Simulation summary

- reaction Rh(acac)(cod)* + O* → Rh(cyclo[CH2CH2CHCHCH2CHCHCH])(acac)* + OH* on Rh(111) precovered with 7.6 O per nm², 1.57 nm² cell, acac: acetylacetonate, cod: 1,5-cyclooctadiene: rev-vdW-DF2 (remark: the layer has a lower arrangement that the search missed; the layer rearranges into a higher form than its reference, and a lower one may exist; the search may have missed a lower arrangement of the layer) breaking C-H bond distance at the TS 1.54 Å, H···O distance in the TS geometry (bond making) 1.09 Å, transition-state imaginary-mode wavenumber with immobile slab atoms, sign dropped 574 cm^-1, transition-state net Bader charge of the adsorbate -0.23 e, ZPE correction to the forward barrier -0.18 eV
- gas-phase DEA reaction TaCl5(AsH3) + e⁻ → TaCl4(AsH3)⁻ + Cl: CCSD(T)//ωB97X-D3(BJ) (remark: not checked against measurements) reaction threshold energy from thermochemistry at 0 K 1.73 eV
- amorphous oxide of Ga and Zn in the atomic ratio 1:1, O atom (bonded to 1 Ga and 3 Zn; 3.24 Å from the defect) at an O vacancy holding two H (charge 0; as two H on metals; the missing O was bonded to 2 Ga and 1 Zn; nearest metals Ga at 1.8 Å, Ga at 1.9 Å, Zn at 2.4 Å, Zn at 2.6 Å and Ga at 3.4 Å): LAK on r2SCAN geometries (remark: such values missed their lab check; a learned potential made the glass; includes a lasting rearrangement of the glass) ¹⁷O C_Q 1.57 MHz
- SiH3SiH2 adsorbed on Ni-terminated δ-Ni2Si(100) (axes b < a < c) precovered with 2.9 PF3 per nm², supercell area of 1.05 nm²: r2SCAN+rVV10//rev-vdW-DF2 (remark: the same calculation in rev-vdW-DF2 missed its lab check on clean surfaces; the layer rearranges into a higher form than its reference, and a lower one may exist; a bond is so stretched that an adsorbate may be little more than its pieces) ΔΔE_ads vs. clean surface (positive = weaker binding) 0.37 eV
- dipalladium silicide in P-62m, #189, vacancy-mediated migration of Bi, at a Pd lattice site with a paired Pd vacancy, rich limits bounded by the pure elements or by spontaneously forming vacancies, no competing compounds included: RPBE on r2SCAN geometries (remark: the same calculation in r2SCAN missed its lab check; diffusion in real samples may be far faster) diffusion activation energy at the equilibrium vacancy concentration under Pd-rich conditions 2.18 eV, diffusion activation energy at the equilibrium vacancy concentration under Si-rich conditions 1.19 eV
- Si(111) surface with each topmost Si atom capped by one CH3, F atom (in ClF, which has no bond to the surface; bonded to Cl) of reacted ClF3 (split into ClF (with no bond to the surface), CH3F (with CH3 from the slab, with no bond to the surface) and F (on Si)), at a coverage of 0.87/nm²: r2SCAN ΔSCF on r2SCAN+rVV10 geometries (remark: not checked against measurements; other products may be lower; less sure, as electrons probably drifted into a level that the hole pulls down; a charge-transfer final state, so the main line may lie higher) core-level F 1s binding-energy shift relative to F bonded to Cl in gaseous ClF3, a mean over 3 such atoms -4.32 eV, screening contribution to the F 1s CLS with respect to F bonded to Cl in ClF3(g), averaged over 3 such reference atoms -3.65 eV
- the reaction CH3OH* → CH2OH* + H* on Ru(10-15) precovered with 1.2 dmbd per nm², 1.69 nm² cell, dmbd: 2,3-dimethylbutadiene: RPBE//rev-vdW-DF2 transition-state energy relative to the adsorbed reactant 0.61 eV, activation barrier for the back reaction starting from separately adsorbed products 0.97 eV
- the transition state for diffusion of F into the Al-terminated θ-CuAl2(001) surface, the most weakly bound atom of an adsorbed layer of 5.5 F atoms/nm² (4 per cell), with the others left on the surface, between its most stable site up to 2.15 Å deep and that 2.15 to 5 Å deep: rev-vdW-DF2 F local-mode frequency, lower of two normal to the migration path, host frozen 236 cm^-1, higher frequency of the two F modes orthogonal to the reaction coordinate in a rigid host 324 cm^-1
- wurtzite GaN alloyed with Lu at 33.3% of the cation sites, biaxially strained (-1%) (0001) film, single Ga32Lu16N48 SQS, coherent polarization reversal through the layered hexagonal phase: LDA (remark: the same calculation in r2SCAN+rVV10 missed its lab check; real films switch at far lower fields) Ec,int from the path's maximum slope, forward direction 31.8 MV/cm, Ec,int from the path's maximum slope, backward direction 32.0 MV/cm
- amorphous oxide with a metal composition of In:Ga:Zn = 1:1:4, O atom (bonded to 1 In and 3 Zn; 2.68 Å from the defect) at an O vacancy holding two H (charge 0; as two H on metals; the missing O was bonded to 1 In, 1 Ga and 2 Zn; nearest metals Ga at 1.8 Å, Zn at 2.1 Å, In at 2.4 Å, Zn at 2.6 Å and Ga at 3.3 Å): r2SCAN (remark: such values missed their lab check; a learned potential made the glass) ¹⁷O C_Q -1.64 MHz, quadrupolar asymmetry parameter ηQ 0.78
- 4H-carborundum in P63mc, #186, As–Cl complex (AsSi–ClC), on the hexagonal C and hexagonal Si sites, net moment 0 μB at charge 0 and 1 μB at charge -1: HISS (remark: depends on the cell's size; such values missed their lab check) reorganisation energy λ for q = 0, starting at the q = -1 equilibrium geometry 0.78 eV, mean number of phonons emitted (Huang–Rhys factor) on relaxing in charge state 0 from the charge -1 geometry 13, ħω_eff, charge state q = 0, along the 0/-1 configuration coordinate 56 meV, reorganisation energy λ for q = -1, starting at the q = 0 equilibrium geometry 0.54 eV, mean number of phonons emitted (Huang–Rhys factor) on relaxing in charge state -1 from the charge 0 geometry 10, ħω_eff, charge state q = -1, along the 0/-1 configuration coordinate 49 meV
- α-cristobalite SiO2(101) slab with 4.9 single Si–OH groups per square nanometer of surface, reaction O-H* + Ta(NtBu)(NEtMe)3 → O-Ta(NtBu)(NEtMe)2* + HNEtMe (first ligand exchange), cell area 1.63 nm²: HSE06-D3(BJ)//r2SCAN+rVV10 (remark: not checked against measurements) energy of adsorption of the unreacted species (exothermic taken as negative) -1.29 eV, E(separated products) − E(separated reactants) -1.56 eV, reaction energy from separated reactants to separated products at the most favorable site found -1.79 eV, net energy change for adsorption plus surface reaction, starting from separated reactants and excluding product desorption -1.93 eV, desorption energy of the gas-phase product 0.36 eV
- clean Mo(110), Br atom (in BrSi; bonded to Si) of reacted SiBr4 (split into BrSi (on Mo) and 3 × Br (on Mo)), at a coverage of 0.89/nm²: r2SCAN ΔSCF on r2SCAN+rVV10 geometries (remark: not checked against measurements; other products may be lower; a charge-transfer final state, so the main line may lie higher) Br 3d5/2 binding energy shift relative to Br bonded to Si in gas-phase SiBr4 (work function of the adsorbate-free surface added) -2.93 eV, Br 3d5/2 BE shift due to final-state effects, referenced to Br bound to Si in SiBr4 vapor (WF of the adsorbate-free surface added to the BE) -2.31 eV
- iridium in Fm-3m, #225, Ar–vacancy complex, Ar in 12-fold Ir coordination: r2SCAN (remark: not checked against measurements; the small cell strains the interstitial, raising its energy) interstitial Ar–vacancy binding energy without zero-point correction (positive = attractive) 8.81 eV, ZPE-corrected binding energy of interstitial argon to the vacancy (positive for attraction) 8.86 eV
- H2O2 cleavage of the Sc-N bond in Sc(OH)2(H2O)-NHSc(OH)2(H2O), a cluster model of ScN, in aqueous solution, with the O-O bond of H2O2 left intact, 1 M etchant, 3 more waters treated explicitly, bond from the metal to the incoming group forms first: r2SCAN-D4/SMD//B3LYP-D4 (remark: this method missed its lab check; includes the metal's uptake of water; the metal may hold too few waters; forms with a further bridge, which can be much lower, were left out) Gibbs energy change ΔG for forming the prereaction complex from the separated reactants at 25 °C -74.7 kJ/mol, G(TS1) − G(separated reactants) for Sc–O bond formation with H transfer at 25 °C -48.0 kJ/mol, Gibbs energy with respect to the infinitely separated reactants of the intermediate with the bond intact and a new group other than water coordinated to the metal at 25 °C -100.5 kJ/mol, Gibbs free energy ΔG at 25 °C of the second transition state, in which the Sc–N bond breaks and H is transferred, referenced to infinitely separated reactants -52.5 kJ/mol, Gibbs energy ΔG of the post-reactive complex relative to the reactants at infinite separation (25 °C) -155.1 kJ/mol
- SnF4 (bulk) in I4/mmm, etch reaction SnF4(s) + 2 CH3COOH(g) → SnF2(CH3COO)2(g) + 2 HF(g): HSE06-D3(BJ)//r2SCAN+rVV10 (remark: only r2SCAN+rVV10 has a lab check's verdict) overall reaction energy, normalised to the number of atoms removed 1.10 eV
- wurtzite GaN in P63mc, Mn on Ga's site next to P on N's site, charge +2, spin 1, about C3v symmetry, nucleus: P with 1 Mn at 2.16 Å and 3 Ga at 2.27 Å, part of the defect, 2.16 Å from the atom with the most spin: HSE06 (remark: the isotropic part lacks core polarization) ³¹P A-tensor principal component of least magnitude -19.8 MHz, ³¹P hyperfine parameter Ayy (principal value of intermediate magnitude) -19.8 MHz, ³¹P HFC Azz (principal value of largest magnitude) -93.5 MHz
- fluorine incorporated in place of oxygen in an amorphous Ga-Zn-O network (Ga-to-Zn ratio of 5 to 1), at the oxygen site whose three bonds to gallium measured 1.84, 1.92 and 1.96 Å before defect formation: DD-PBE0 (remark: a learned potential made the glass; not checked against measurements; one site in one model) Fermi level, counted upwards from the conduction band minimum, at which the ion takes two electrons and parts into a neutral O vacancy and a distant ion (charge +1) -0.21 eV
- surface reaction CH3C(C)NC(CH2)NC(CH2)CH2* → CH3C(C)NCCH2* + CH2C(CH2)N* on η2 CuAl(001) (Al/Cu termination, b < c < a setting): r2SCAN+rVV10//rev-vdW-DF2 (remark: not checked against measurements) ΔE of reaction with adsorbates at infinite separation -0.58 eV
- amorphous Al2O3 with 7.2 OH per nm², Zr atom (in C8H25N4Zr; bonded to 4 N, and to 2 O of the surface) of reacted Zr(NMe2)4 (turned into C8H25N4Zr (with H from the slab, on O)), coverage 0.45 per nm²: r2SCAN on r2SCAN+rVV10 geometries (remark: one small patch, and a learned potential made the glass; the surface is metastable, as it has a lower form; other products may be lower) Zr Bader charge (ground state) 2.47 e, net Bader charge of the core-ionized zirconium atom, core-hole charge included 2.40 e, Bader electrons gained by the adsorbate upon core-hole creation (overestimates the charge transfer) 0.20
- In-doped monoclinic HfO2 (P21/c) with In on 6.25% of cation sites and charge-compensating vacancies on 1.56% of O sites, lattice-matched to the polar phase's (001) plane under -2% biaxial strain, own minimum-energy orientation, cation disorder from a single Hf30In2O63 SQS: r2SCAN (remark: not checked against measurements) total energy difference with respect to the Pca2_1 ferroelectric film -50.3 meV per formula unit
- La2O3(0001) (hexagonal, hydroxylated, 10.0 OH/nm²), surface O atom (bonded to 3 La, and to Al of the adsorbate; 0.8 Å below the adsorbate-free surface's top heavy atom) beside the adsorbed product of the step O-AlMe2* + H2O → O-AlMe(OH)* + CH4 (earlier: AlMe3 monomer binds at O-H and loses Me as CH4), at a coverage of 0.83/nm²: HSE06 ΔSCF on r2SCAN+rVV10 geometries (remark: its lab check passed, but had no case like this; one of several forms of this termination; the surface is metastable, as it has a lower form; the substrate's O line converged slowly; the product may have lower forms; a little less sure, as it converged slowly) O 1s core-level shift with respect to the substrate line 0.82 eV
- bixbyite diindium trioxide in Ia-3, #206, In-site K (KIn), Wyckoff 8a site with 6 O neighbours, mean distance 2.18 Å, under the most favourable growth conditions, Δμ_K = -2.09 eV and Δμ_In = -2.98 eV relative to the elemental phases: r2SCAN with HSE06 band edges (remark: not checked against measurements) energy of formation for net charge +1 with the electron chemical potential at the VBM 3.96 eV
- Hf(NMe2)4 adsorbed on bare β-Si3N4(10-10), coverage 0.76 per nm², intact: ωB97M-V//r2SCAN+rVV10 (remark: not checked against measurements; at best metastable, as a reacted form is lower in r2SCAN+rVV10; a bond of the surface opens) adsorption energy (negative if bound) -5.33 eV
- tellurantimony (diantimony tritelluride), Sb-site Ba (BaSb): HSE06 closest barium–tellurium distance, charge state -1 3.33 Å, displacement of Ba from the lattice site in charge state -1 0.14 Å
- HI* → H* + I* bond scission on Si-terminated NiSi2 (111) pre-covered with 6.9 I nm⁻², supercell area of 1.15 nm²: RPBE//rev-vdW-DF2 (remark: the clean surface's value is doubtful) ΔΔE_TS (covered − clean, each vs. gas phase) 0.63 eV
- the reaction Zr(C2H5)I3* + H* → ZrI3* + C2H6* on Al-terminated D023-ZrAl3(110): rev-vdW-DF2 breaking Zr-C bond distance at the TS 2.45 Å, C···H distance in the TS geometry (bond making) 1.51 Å, transition-state imaginary-mode wavenumber with immobile slab atoms, sign dropped 900 cm^-1, transition-state net Bader charge of the adsorbate -1.24 e, ZPE correction to the forward barrier 0.00 eV
- hafnium zirconate in Pc, #7, N–Ta complex (NO–TaHf), polar orthorhombic phase, Hf and Zr in alternate (001) planes, charge -1, spin 1/2, on the O site with 2 Hf and 2 Zr at a mean 2.19 Å, about C1 symmetry, nucleus: Zr with 6 O at 2.07 to 2.28 Å and 1 N at 2.09 Å, 3.42 Å from the atom with the most spin: r2SCAN on HSE06 geometries (remark: hardly checked against measurements for such a metal; the isotropic part lacks core polarization; in a test radical the isotropic part was over 25% off the all-electron value) ⁹¹Zr dipolar hyperfine term T (A∥ = a_iso + 2T) 0.56 MHz
- amorphous oxide with a metal composition of In:Ga:Zn = 2:3:1, Ga atom (neighbours O at 1.82, 1.84 and 1.85 Å; nearest metal In at 2.96 Å; 2.19 Å from the defect) at an O vacancy with one H 4.0 Å away (charge 0; as H on metal; the missing O was bonded to 2 In and 2 Ga; the metals nearest to the vacant site are In at 1.7 Å, Zn at 1.8 Å, Ga at 2.2 Å, Ga at 3.2 Å and Ga at 3.6 Å): r2SCAN (remark: not checked against measurements; a learned potential made the glass; it may ionize in a larger cell; this method's Ga and In couplings were 30 to 70% too small in two measured radicals; the isotropic part lacks core polarization; this form is never the stable one in HSE06) A_iso(⁶⁹Ga) 625 MHz, principal ⁶⁹Ga hyperfine coupling constant of smallest magnitude 581 MHz, principal ⁶⁹Ga hyperfine coupling constant of intermediate magnitude 588 MHz, largest-magnitude principal component of the gallium-69 hyperfine interaction 707 MHz
- reaction of MoCl2F4 with HCl to form MoCl3F3 and HF in the gas phase: ωB97M-V//ωB97X-D3(BJ) Eckart-barrier tunneling enhancement factor at the highest saddle point at 100 °C 1.2, Eckart-barrier tunneling enhancement factor at the highest saddle point at 200 °C 1.1, Eckart-barrier tunneling enhancement factor at the highest saddle point at 300 °C 1.1, Eckart-barrier tunneling enhancement factor at the highest saddle point at 400 °C 1.1
- amorphous In-Ga-Zn oxide (In:Ga:Zn = 1:3:6), O atom (bonded to 1 Ga and 3 Zn; to 1 Ga and 2 Zn without the defect; 3.46 Å from the defect) at interstitial H (charge -1; as a hydroxyl; nearest metals Zn at 2.6 Å, Zn at 2.7 Å, Zn at 2.9 Å, Ga at 3.0 Å and In at 3.2 Å): LAK on r2SCAN geometries (remark: such values missed their lab check; a learned potential made the glass; it may ionize in a larger cell; metals trap two of the electrons, and in HSE06 such forms are almost never as stable as charge +1) ¹⁷O C_Q 3.50 MHz
- the product complex of the gas-phase abstraction Ta(CH3O)5 + OH → Ta(CH3O)4(HCHO) + H2O, doublet: ωB97M-V//ωB97X-D3(BJ) (remark: not checked against measurements) ΔH_298 with respect to the isolated reactants -152.2 kJ/mol